| crystal | case | method | remark | result |
|---|---|---|---|---|
| α-quartz SiO2(0001) with 9.7 geminal silanols per nm² | etch step (*O)SiF3 + MeOH(g) → *OH + SiF3(OCH3)(g) (MeOH breaking the last Si-O back bond; once the site has reacted with 1 HF), 1.44 nm² cell | RPBE//r²SCAN+rVV10 | r2SCAN+rVV10 missed its lab check on barriers | reaction barrier measured from the adsorbed initial state 1.19 eV; transition state energy E_TS referenced to the free reactants 1.57 eV; reverse barrier from the adsorbed products 1.40 eV; effective barrier (largest energy rise from an earlier to a later state along the pathway, including desorption) 1.57 eV |
| β-Si3N4(0001) surface with 6.0 NH2 and 6.0 NH groups per nm² | etch step (*N)2(*NH)Si(NH2) + COF2(g) → (*N)2(*NH)SiF + NH2(COF)(g) (COF2 replacing NH2), 1.50 nm² slab cell | ωB97M-V//r²SCAN+rVV10 | r2SCAN+rVV10 missed its lab check on barriers; a barrierless path may exist | reaction barrier with respect to the adsorbed reactant 0.71 eV; apparent activation barrier relative to the separated reactants 0.18 eV; reverse barrier from the adsorbed products 2.48 eV; overall activation energy with desorption included, taken as the largest climb from any state to a later one 0.71 eV |
| otherwise H-covered Si(001)-2×1 | reaction SiH2CH3* → SiH* + CH4(g) (elimination from an adsorbed fragment; the group's CH3 leaves with one of its own H atoms) at the two atoms of one dimer (Si-SiH2CH3 and Si-H), 2.36 nm² cell | ωB97M-V//r²SCAN+rVV10 with a CCSD(T) cluster correction | not checked against measurements | activation energy 2.89 eV; reverse barrier from the adsorbed products 1.15 eV |
| chlorine-passivated (2×1) reconstruction of the germanium (001) surface, outside the reaction site | reaction SiH2Cl2(g) → SiH2Cl* + Cl* (dissociative adsorption) at the two atoms of one dimer (bare Ge and bare Ge), in-plane supercell area 2.56 nm² | HSE06-D3(BJ)//r²SCAN+rVV10 with a ωB97M-V cluster correction | r2SCAN+rVV10 missed its lab check on barriers | activation energy with respect to the adsorbed reactant 0.81 eV; relative energy of the transition state (zero = separated reactants) -0.04 eV; reverse reaction barrier 1.44 eV; maximum uphill energy along the reaction pathway, from any state to any later one 0.81 eV |